Simulation summary

FeCoZnSi (space group Pmma, no. 51), superlattice, 2/2 stacking
functional: DFT (PBEsol)
average distance from Co to its 13 nearest neighbors: 2.532 Å